Calculated properties

zinc-blende GaAs (F-43m), B on Ga's site next to a vacancy of Ga, charge -1, spin 1, about Cs symmetry, nucleus: Ga with 4 As at 2.44 to 2.50 Å, 4.32 Å from the atom with the most spin, mean of 2 alike by HSE06 => net spin on the atom (in its Voronoi cell) 0.009 electrons, net s spin on the atom (in its PAW sphere) -0.002 electrons, net p spin on the atom (in its PAW sphere) 0.001 electrons, net d spin on the atom (in its PAW sphere) 0.005 electrons
monoclinic HfO2 (P21/c), Ba on Hf's site next to interstitial H, charge 0, spin 1/2, about C1 symmetry, nucleus: Hf with 8 O at 2.04 to 2.88 Å, 2.15 Å from the atom with the most spin by PBEsol on HSE06 geometries (remark: this charge is never the stable one) => net spin on the atom (in its Voronoi cell) -0.005 electrons
HfZrO4 (Pc), La on Zr's site next to Ti on Hf's site, polar orthorhombic phase, Hf and Zr in alternate (001) planes, charge 0, spin 1/2, about C1 symmetry, nucleus: Hf with 7 O at 2.01 to 2.32 Å, 2.14 Å from the atom with the most spin by DD-PBE0 on HSE06 geometries (remark: a lower, rearranged state exists) => net spin on the atom (in its Voronoi cell) 0.000 electrons
hexagonal gallium nitride, pair made of Si substituting for Ga and Fe substituting for Ga (Si_Ga–Fe_Ga), charge +1, spin 5/2, about C1 symmetry, nucleus: Si with 4 N at 1.77 to 1.79 Å, part of the defect, 3.18 Å from the atom with the most spin by DD-PBE0 on HSE06 geometries => net spin on the atom (in its Voronoi cell) 0.011 electrons
silicon-I, pair made of Co at an interstitial site and Zn on a lattice site (Co_i–Zn_Si), charge 0, spin 1/2, about Cs symmetry, nucleus: Si with 4 Si at 2.34 to 2.36 Å, 4.8 Å from the atom with the most spin by DD-PBE0 on HSE06 geometries (remark: the ground state is unsure; may be spin-contaminated) => net spin on the atom (in its Voronoi cell) -0.029 electrons
α-quartz silica, Te substituting for O (Te_O), charge +1, spin 1/2, about C1 symmetry, nucleus: Te with 2 Si at 2.45 to 2.47 Å, part of the defect and with the most spin by DD-PBE0 on HSE06 geometries => net spin on the atom (in its Voronoi cell) 0.792 electrons
monoclinic zirconia (P21/c, no. 14), Rh substituting for Zr (Rh_Zr), charge 0, spin 1/2, about C1 symmetry, nucleus: Zr with 7 O at 2.06 to 2.28 Å, 3.41 Å from the atom with the most spin by PBEsol on HSE06 geometries => net spin on the atom (in its Voronoi cell) 0.003 electrons
4H-SiC (P63mc), Sc on Si's site next to interstitial F, 4H polytype, charge +1, spin 1/2, on the quasi-cubic site of Si, about Cs symmetry, nucleus: Si with 4 C at 1.84 to 1.97 Å and 1 Sc at 2.60 Å, 1.88 Å from the atom with the most spin by PBEsol on HSE06 geometries => net spin on the atom (in its Voronoi cell) 0.010 electrons
hafnon (hafnium silicate), pair made of N substituting for O and F substituting for O (N_O–F_O), charge -1, spin 1/2, about Cs symmetry, nucleus: Si with 1 N at 1.63 Å, 2 O at 1.65 Å and 1 Si at 2.64 Å, with the most spin by HSE06 (remark: this charge is never the stable one) => net spin on the atom (in its Voronoi cell) 0.403 electrons, net s spin on the atom (in its PAW sphere) 0.058 electrons, net p spin on the atom (in its PAW sphere) 0.129 electrons, net d spin on the atom (in its PAW sphere) 0.034 electrons
periclase (magnesium oxide), pair made of a vacancy on the Mg sublattice and Sc substituting for Mg (V_Mg–Sc_Mg), charge +1, spin 1, about C2v symmetry, nucleus: Sc with 6 O at 2.04 to 2.18 Å, part of the defect, 4.6 Å from the atom with the most spin by DD-PBE0 on HSE06 geometries (remark: HSE06, which gave the structure, may spread the hole too far) => net spin on the atom (in its Voronoi cell) 0.000 electrons
hexagonal La2O3 (P-3m1), Hf on La's site next to a vacancy of La, charge -3, spin 1/2, about C1 symmetry, nucleus: La with 7 O at 2.39 to 2.74 Å, 3.88 Å from the atom with the most spin by r2SCAN on HSE06 geometries (remark: not fully relaxed; probably depends on the cell's size) => net spin on the atom (in its Voronoi cell) 0.102 electrons
zinc-blende GaP (F-43m), Ga on P's site, charge -1, spin 1/2, about Cs symmetry, nucleus: Ga with 3 P at 2.35 to 2.37 Å and 1 Ga at 2.52 Å, 2.52 Å from the atom with the most spin by DD-PBE0 on HSE06 geometries => net spin on the atom (in its Voronoi cell) 0.235 electrons